DFT results

* tetragonal Zn₃Pt₄MgLa₂ (space group P-4m2): r2SCAN field gradient Vzz (La) 2.30 ×10²¹ V/m², field gradient's asymmetry (La) 0.41, quadrupole coupling size (La) 11.4 MHz, highest NQR line (La) 2.41 MHz, field gradient Vzz (Mg) -0.13 ×10²¹ V/m², field gradient's asymmetry (Mg) 0.00
* monoclinic Hf₃Mn₂S₈ (space group C2/m): r2SCAN magnetic moment 0.00 μB/atom
* SrAlON (space group Pca21): r2SCAN mean Bader basin volume (Sr) 17.5 Å³, mean Bader basin volume (Al) 3.7 Å³, mean Bader basin volume (O) 17.8 Å³, mean Bader basin volume (N) 17.8 Å³
* cubic AgMg₂Nd (space group Fm-3m): r2SCAN interband ε2 (0.5 eV) 54, interband ε2 (0.75 eV) 35, interband ε2 (1 eV) 26, interband ε2 (1.25 eV) 22, interband ε2 (1.5 eV) 20, interband ε2 (2 eV) 14
* hexagonal RuBa₃N₃ (space group P6₃/m): r2SCAN shear modulus 25.7 GPa, Young's modulus 65.5 GPa, Poisson ratio 0.27, density 5.66 g/cm³, hydrostatic bulk modulus 46.6 GPa, universal anisotropy index 0.16
* orthorhombic Fe₂CsSe₃ (space group Cmcm): r2SCAN+rVV10 elastic constant (C11) 31.6 GPa, elastic constant (C12) 14.7 GPa, elastic constant (C13) 17.5 GPa, elastic constant (C22) 23.2 GPa, elastic constant (C23) 7.7 GPa, elastic constant (C33) 64.3 GPa
* orthorhombic SrBaPH (space group Amm2): r2SCAN+rVV10 electron effective mass 0.60 m_e
* MgNiIn (space group Fddd): r2SCAN bulk modulus 87 GPa
* CoPdAs4 (space group P2/m): r2SCAN reflectance (450 nm) 54 %, reflectance (550 nm) 57 %, reflectance (633 nm) 52 %, reflectance (650 nm) 52 %
* tetragonal In₂Ag₄La (space group I4/mmm): r2SCAN resistivity times mean free path along worst axis 19.0 ×10⁻¹⁶ Ω m²
* rhombohedral PbInRh₃S₂ (space group R-3m): r2SCAN wavelength (dip in reflectance) 450 nm, reflectance (dip in reflectance) 37 %
* Ti4IrC2 (space group Cmcm), 193Ir Mössbauer spectrum: r2SCAN isomer shift against Ir metal (Ir) 2.53 mm/s
* hexagonal V₄CoS₈ (space group P6₃/mmc): r2SCAN nearest neighbours (V–S) 2.33 Å, nearest neighbours (Co–S) 2.38 Å
* tetragonal Ga₂CuNi₃ (space group P4/mmm): r2SCAN formation energy -0.26 eV/atom
* tetragonal Ni₂ZrCa (space group P4/mmm): r2SCAN quadrupole coupling size (Zr) 32.1 MHz, highest NQR line (Zr) 9.62 MHz, field gradient Vzz (Ni) -4.58 ×10²¹ V/m², field gradient's asymmetry (Ni) 0.00, quadrupole coupling size (Ni) 17.9 MHz, highest NQR line (Ni) 8.97 MHz
* KNaFe2Cl6 (space group C2/c): r2SCAN+U+rVV10 mean Bader basin volume (K) 20.6 Å³, mean Bader basin volume (Na) 9.0 Å³, mean Bader basin volume (Fe) 13.5 Å³, mean Bader basin volume (Cl) 33.2 Å³
* hexagonal Hf₅Y (space group P-62m): r2SCAN reflectance (450 nm) 57 %, reflectance (550 nm) 55 %, reflectance (633 nm) 54 %, reflectance (650 nm) 53 %
* orthorhombic Na₂NHSO₃ (space group Pccn): r2SCAN formation energy -1.38 eV/atom
* Ni4GaP (space group Pmc21): r2SCAN interband ε2 (3 eV) 11, interband ε2 (5 eV) 8.8
* hexagonal GaInZr₄N₂ (space group P-6m2): r2SCAN interband ε2 (0.5 eV) 34, interband ε2 (0.75 eV) 29, interband ε2 (1 eV) 29, interband ε2 (1.25 eV) 29, interband ε2 (1.5 eV) 22, interband ε2 (2 eV) 23
* tetragonal Zn₂NiMg (space group I4/mmm): r2SCAN plasma frequency 6.13 eV, rms Fermi velocity 8.89 ×10⁵ m/s, resistivity times mean free path 12.0 ×10⁻¹⁶ Ω m², lowest plasma frequency 4.54 eV, highest plasma frequency 6.79 eV, resistivity times mean free path along best axis 10.4 ×10⁻¹⁶ Ω m²
* Cs3Sc2PuS6 (space group C2/m): r2SCAN+rVV10 nearest neighbours (Sc–S) 2.64 Å, nearest neighbours (Pu–S) 2.79 Å, nearest neighbours (Cs–S) 3.37 Å
* orthorhombic Cu₂Bi₅Rb₃S₁₀ (space group Pnnm): HSE06 calculated band gap 1.53 eV
* orthorhombic AlInAg₂Sr (space group Imm2): r2SCAN states at the Fermi level 0.38 per eV per atom
* orthorhombic CrSBr (space group Pmmn): r2SCAN+rVV10 formation energy -1.07 eV/atom
* Fe2NbSe3 (space group P21/m): r2SCAN+rVV10 magnetic moment 0.81 μB/atom
* ZrPd7Sn2 (space group I4/mmm): r2SCAN plasma frequency 3.99 eV, rms Fermi velocity 6.10 ×10⁵ m/s, resistivity times mean free path 20.2 ×10⁻¹⁶ Ω m², lowest plasma frequency 3.64 eV, highest plasma frequency 4.15 eV, resistivity times mean free path along best axis 18.3 ×10⁻¹⁶ Ω m²
* C3H6BiN9O (space group P21/c): r2SCAN with spin–orbit coupling valence spin splitting 0.00 meV, valence spin splitting coefficient α 0.00 eV Å, conduction spin splitting 0.00 meV, conduction spin splitting coefficient α 0.00 eV Å
* monoclinic C₁₀H₈N₄O₆V (space group P2₁): r2SCAN+rVV10 electron effective mass 13.00 m_e
* SrCa2Br6 (space group C2/m): r2SCAN+rVV10 shifted to the HSE06 gap refractive index at 589 nm (at 40° from c) 1.77, refractive index at 589 nm (along b) 1.80, refractive index at 589 nm (at 45° from a) 1.80
* rhombohedral CuLiF₂ (space group R-3m): r2SCAN electrons per atom (filled shells, Cu 3d) 9.6, band centre from the valence band top (filled shells, Cu 3d) -1.48 eV, electrons per atom (filled shells, F 2p) 5.8, band centre from the valence band top (filled shells, F 2p) -5.16 eV
* monoclinic Cu₈K₃S₆ (space group C2/m): r2SCAN mean Bader basin volume (K) 20.5 Å³, mean Bader basin volume (Cu) 12.7 Å³, mean Bader basin volume (S) 24.7 Å³